With MACE-MPA-0 (machine-learned potential), we obtain for O5Pt2SSi2 [Cm, no. 8] (remark: doubtful: it includes the strain energy of another functional's geometry) an alloy formation enthalpy from the C2/m parent compounds PtSiS3 and PtSiO3 of 128.1 meV per atom.